Task: estimate the DFT-HSE06 result for polar orthorhombic ZrO2 whose cation sites are 6.25% Y and 3.12% Ti, with 1.56% of the O sites vacant to compensate (fully relaxed, one Zr29Y2TiO63 special quasirandom structure (SQS), single-domain, x_1 along the long axis and x_3 along P, with P referenced to fluorite) (remark: not checked against measurements).
Answer: e31 piezoelectric coefficient -4.08 C m⁻², e32 piezoelectric coefficient -3.13 C m⁻², e15 piezoelectric coefficient -0.44 C m⁻² and e24 piezoelectric coefficient 0.48 C m⁻²